Calculated properties

## amorphous InGaZnO4, O atom (of a hydroxyl; neighbours Zn at 2.03 Å (which has 4 O), In at 2.19 Å (5 O), Zn at 2.42 Å (5 O); H at 0.977 Å; 0.98 Å from the defect) at interstitial H (charge +1; as a hydroxyl; nearest metals Ga at 2.3 Å, Zn at 2.5 Å, Zn at 2.5 Å, In at 2.6 Å and Zn at 2.7 Å), 1 eV broadening, energy scale calibrated to ZnO's measured peak
r2SCAN with half a core hole results
remark: such values missed their lab check; a learned potential made the glass
rising-edge energy at 0.25 Mb in the O K-edge absorption spectrum: 533.22 eV
normalized first moment of the O K-edge XAS spectrum over 528–548 eV: 539.69 eV
O K-edge XAS peak position (1st of 2 peaks): 536.3 eV
energy position of oxygen K-edge XANES peak 2 of 2: 540.1 eV